crystal, system, theory, distance from Na to Ge (the 4 nearest Ge) [Å], stretching force constant between Na and Ge (the 4 nearest Ge) [eV/Å²], distance from Na to Si (the 6 nearest Si) [Å], stretching force constant between Na and Si (the 6 nearest Si) [eV/Å²]
zinc-blende Ge0.5Si0.5, "Na_{i}, ordered host, defect in charge state +1", hybrid DFT (HSE06), 2.54, 4.3, 2.82, 1.9